First-principles data

When the (100) surface of HoCo2Si2 (space group I4/mmm) (5.7 Å film) is calculated with PBEsol, the surface energy is 2.29 J/m². We ran PBEsol on substitutional copper on the cobalt site in cobalt gallium germanide CoGaGe (space group P4/nmm, tetragonal) (site fraction 1/8) and found that its density of states within about 0.4 eV of the Fermi level is 0.471 states/eV per atom, its spin polarisation near the Fermi level is 0.16 %, its net spin moment of the cell is 2.638 μB and its largest spin moment on one atom is 0.587 μB. We ran vdW-DF3-opt2 on neutral tellurium on the strontium site (next to 2 Ge, 3 I and 1 Te) in Sr₄GeTeI₂ (space group P2/m, monoclinic) (32-atom host supercell) and found that its computed widest gap near the Fermi level is 0.437 eV and its computed gap between filled and empty levels is 0.437 eV. When CaAg₂GeF₈ (space group Cmmm, orthorhombic) is calculated with PET-MAD-S 1.6 (machine-learned potential), the lowest optical phonon at the zone centre (negative if imaginary) is -55.95 cm⁻¹.